{"compound": "Nb1 Pt2 Rh2 V1 Zn2", "space_group": "#21", "method": "r²SCAN+D3(BJ)-ATM", "average DOS within approximately ±0.4 eV of the Fermi level [states/eV per atom]": 0.456, "spin polarization around the Fermi energy [%]": 25.31, "maximum atom-resolved spin moment [Bohr magnetons]": 1.104, "NbRhPtZn–VRhPtZn mixing energy (I-4m2 endmembers as reference) [meV atom⁻¹]": 0.001}
{"compound": "ordered WGe0.25Si1.75", "space_group": "#25", "method": "r2SCAN", "average DOS within approximately ±0.4 eV of the Fermi level [states/eV per atom]": 0.109}
{"compound": "Au2 Ba1 Mg1 Zn2", "space_group": "#12", "method": "PBEsol", "average DOS within approximately ±0.4 eV of the Fermi level [states/eV per atom]": 0.449}
{"compound": "cubic perovskite BaNbO3", "space_group": "#221", "method": "LDA", "average DOS within approximately ±0.4 eV of the Fermi level [states/eV per atom]": 0.242}
{"compound": "Pt4 Ta1", "space_group": "#87", "method": "HSE06", "average DOS within approximately ±0.4 eV of the Fermi level [states/eV per atom]": 0.727}
{"compound": "N6 Nb1 Zr5", "space_group": "#123", "method": "HSE03+SOC", "average DOS within approximately ±0.4 eV of the Fermi level [states/eV per atom]": 0.310}
{"compound": "Mo3 S7 Sn1 Te1", "space_group": "#156", "method": "rVV10", "average DOS within approximately ±0.4 eV of the Fermi level [states/eV per atom]": 0.116, "Hill-averaged shear modulus GH [GPa]": 24.31, "E_VRH [GPa]": 63.05, "elastic stiffness coefficient c11 [GPa]": 169.8, "elastic stiffness coefficient c12 [GPa]": 51.42, "elastic stiffness coefficient c13 [GPa]": 12.66}
{"compound": "Sc1 Se1 Te1", "space_group": "#1", "method": "AM05", "average DOS within approximately ±0.4 eV of the Fermi level [states/eV per atom]": 0.347}
{"compound": "Ta5 W1", "space_group": "#65", "method": "r²SCAN-L", "average DOS within approximately ±0.4 eV of the Fermi level [states/eV per atom]": 1.138}
{"compound": "Hf1 N6 V1 W4", "space_group": "#156", "system": "fixed HfTi4VN6 cell", "method": "LDA", "average DOS within approximately ±0.4 eV of the Fermi level [states/eV per atom]": 0.518}
{"compound": "CoPtAl2", "space_group": "P21", "method": "rVV10", "average DOS within approximately ±0.4 eV of the Fermi level [states/eV per atom]": 0.575, "spin polarization around the Fermi energy [%]": -29.18, "maximum atom-resolved spin moment [Bohr magnetons]": 0.726}
{"compound": "Sn5GeSi3C3", "space_group": "Cm", "system": "+2% biaxial strain in the (010) plane, other dimensions held", "method": "PBEsol", "average DOS within approximately ±0.4 eV of the Fermi level [states/eV per atom]": 0.147, "strain energy per atom [meV atom⁻¹]": 10.29, "mean biaxial stress (tension positive) [GPa]": 3.862}